When SrCoGe₃ (I4mm) is calculated with r²SCAN, the mean atomic volume is 18.8 A^3/atom. When Ti₂Ag (I4/mmm) is calculated with r²SCAN, the mean atomic volume is 17.1 A^3/atom. We ran r²SCAN on LaNi₂Sn₂ (P4/nmm) and found that its mean atomic volume is 20.3 A^3/atom. When Sc3TaN4 (Pm-3m) is calculated with r²SCAN, the mean atomic volume is 11.0 A^3/atom.